Formula  Space group  Case  Functional  Remark  Result
monoclinic Ti₂Zr (4 0 1)  C2/m  -  DFT (r2SCAN)  -  surface energy 1.94 J/m2
rhombohedral Cu₅Ge₅Li₁₆Te₃  R3m  wavelength: 633, thickness: 10  DFT (r2SCAN)  -  least plasma energy over polarisations 0.25 eV; ratio of the second-greatest to the greatest of the three principal plasma energies 1; width of the clear window above the lowest plasmon 0.24 eV; reflectance at 633 nm 37 %; plasmonic quality −ε1/ε2 at 633 nm 0.60; lightness L* 42
Rh3Ir5Sb8Se6S2  P1  -  DFT (r2SCAN)  -  shear modulus 79 GPa; Young's modulus 199 GPa
rhombohedral Ag₆Si₅Te₁₂Zn₃  R3  -  DFT (r2SCAN)  -  shear modulus 19 GPa; Young's modulus 50 GPa
cubic PtSSi (2 0 1)  P2₁3  -  DFT (r2SCAN)  may be polar  surface energy 1.50 J/m2
monoclinic Cd₂Ni₂O₈SbSn  P2/m  -  DFT (r2SCAN)  -  shear modulus 43 GPa; Young's modulus 118 GPa
cubic FeMn  Pm3̄m  -  DFT (r2SCAN)  -  volume 12.7 Å³/atom
orthorhombic ordered Ge₀.₅Si₀.₅O₂  Cmmm  temperature: 300, grain: 20  DFT (r2SCAN)  -  lattice thermal conductivity along c at 300 K by the Boltzmann equation in r2SCAN 68.56 W/(m K)
orthorhombic CaH₃K  Pnma  -  hybrid DFT (HSE06)  -  calculated least direct gap 4.52 eV
pyrite-type RhTe₂  -  -  phonons alone in r2SCAN, at 300 K  -  mean free path of electrons at 300 K in r2SCAN 4.0 nm
orthorhombic IrRh₃RuV  Amm2  -  r2SCAN, for the best-conducting or the mean polarisation  -  energy of the lowest plasmon for the best-conducting or the mean polarisation 9.73 eV
cubic B₆Pb  Pm3̄m  -  DFT (r2SCAN)  -  density 6.05 g/cm³; energy above competing phases 92 meV/atom; cohesive energy 5.62 eV/atom
Sr2Ta2O7  Fd-3m  -  PBE0  without LO-TO splitting  highest zone-center phonon frequency 878 cm-1
CdPd15Pt18Se30  P-43m  -  DFT (r2SCAN)  -  shear modulus 33 GPa; Young's modulus 90 GPa
Sr2RuC18H18Br6  P-1  -  r2SCAN+rVV10  -  bulk modulus 41 GPa
Sc2NbC2Se  P-3m1  (01-12) surface  DFT (r2SCAN)  -  work function 3.62 eV